- Na₂MgSi [#216]: r2SCAN+rVV10 lattice contribution to the thermal conductivity along a at room temperature (Boltzmann transport, r2SCAN functional) 1.94 W m-1 K-1, BTE-calculated b-direction phonon thermal conductivity κph at room temperature in r2SCAN 1.94 W m-1 K-1, c-axis phonon thermal conductivity κph at room temperature (Boltzmann transport equation, r²SCAN meta-GGA) 1.94 W m-1 K-1, thermal-conductivity-weighted median phonon mean free path at room temperature from r2SCAN BTE calculations 11.1 nm, Tr(κL)/3 of the isotopically pure material at room temperature (BTE, r2SCAN functional) 1.95 W m-1 K-1, 4ph scattering rate Γ_4ph normalised by the total rate for heat-carrying modes at room temperature (BTE with r2SCAN force constants) 11.4 %
- NaInSe₂ [#166]: r2SCAN, of the electrons alone, at long wavelengths linear birefringence 0.393, optical index n 2.545